Calculated properties

r2SCAN on r2SCAN+rVV10 geometries gives a surface Mo atom (bonded to O and 10 Mo, and to C of the adsorbate; 1.2 Å below the adsorbate-free surface's top heavy atom) beside intact adsorbed CO2 on Mo(110) surface with a 1/2 ML (2×1) oxygen overlayer in threefold sites (surface concentration Γ = 0.89 nm⁻²) a Bader charge of Mo (ground state) of 0.56 e and a Bader charge of Mo (with the core hole, counting its charge) of 0.10 e.